We ran LDA on monoclinic Y₂Ag₂SeS₃ in Cm and found that its hole mass (harmonic mean over directions) is 0.406 m_e and its energy of mixing from YAgS2 and YAgSe2 in the C2/m structure is 4.937 meV/atom.
When tetragonal perovskite BaTiO₃ (biaxially strained by -1.6% in the (110) plane) is calculated with rigid-ion Morse (force field) (remark: doubtful), the energy relative to the unstrained cell is 7.377 meV/atom and the mean in-plane stress, positive in tension is -5.895 GPa.
We ran GGA-PBEsol on monoclinic ZnCdSn₃O₈ in Cm and found that its bulk modulus is 123 GPa.
When LuIr in P63/mmc (+2.4% uniaxial strain along [0001]) is calculated with N12, the calculated band gap is 0.00 eV.
We ran r2SCAN-L on Pb4Se2STe in Cmmm and found that its formation energy is -0.63 eV per atom.
We ran WC on trigonal Ca₂MgAl₆C₆ in P-31m and found that its mean electron effective mass is 0.39 electron masses.
When monoclinic Ag₂CdGeSeTe₃ in Cm (-1% strain applied along the [100] axis) is calculated with MACE-MPA-0 (machine-learned potential), the energy relative to the unstrained cell is 0.306 meV/atom and the uniaxial stress, positive in tension is -0.308 GPa.
We ran HSE06 on tetragonal HfRu₂B₂ in I4/mmm (external pressure of 12 GPa) and found that its calculated band gap is 0.00 eV.